Boltzmann equation in r2SCAN run on K2ThS3 (C2/m) finished: share of the lattice thermal conductivity that is tunnelling between modes at 300 K by the Boltzmann equation in r2SCAN = 8.00 %, ratio of the best direction's lattice thermal conductivity to the worst's at 300 K by the Boltzmann equation in r2SCAN = 1.79, lattice thermal conductivity in its worst direction at 300 K by the Boltzmann equation in r2SCAN = 1.31 W/(m K), mean width of the phonons, as a share of their frequency, at 300 K by the Boltzmann equation in r2SCAN = 2.20 %, mean lattice thermal conductivity in r2SCAN at 300 K = 1.8 W/(m K)
r2SCAN+D4 run on Y2SCl2 (R-3m) finished: density = 3.87 g/cm³, energy above competing phases = -9 meV/atom, states at Fermi level = 0.33 per eV per atom